When orthorhombic TiVSi4 in F222, No. 22 is calculated with PBEsol, the volume per atom is 13.1 Å³/atom.
When BaSrCu4O4 in I-4m2 is calculated with rigid-ion Morse (force field) (remark: doubtful: it relaxed to a cell whose proportions differ from the given one's by over 8%), the volume per atom is 14.9 Å³/atom.